Task: estimate the r2SCAN+SOC result for the Nb-Mo compound NbMo6 in R-3m.
Answer: volume 16 Å³/atom

Q: What does GGA-PBEsol give for Cs2HfBr5I in I4mm (uniaxial [110] strain of +2%)?
A: The volume is 37 Å³/atom.